First-principles data

1. tetragonal (P42/nmc) ZrO2 with Nd on 12.5% of the cation sites and compensating vacancies on 3.12% of the O sites, stress-free, one quasi-random Zr28Nd4O62 cell: r²SCAN+rVV10 average Bader charge of Nd 2.22 e, average Bader charge of Zr 2.69 e, average Bader charge of O -1.36 e